| Compound | Case | Method | Maximum harmonic vibrational wavenumber [1/cm] |
|---|---|---|---|
| [Nb(O2)3(H2O)2]− in water | roughly dodecahedral, singlet, ligand bound by 6 O; ligand, in any protonation state: peroxide | B3LYP-D4/C-PCM with no outer waters | 3827 |
| aqueous [Cr(C2H5O7P2)(H2O)4] | octahedral, quartet, ligand bound by 2 phosphoryl O, protonated at alcohol O and phosphoryl O; ligand, in any protonation state: 1-hydroxyethane-1,1-diphosphonate | B3LYP-D4/C-PCM with no outer waters | 3804 |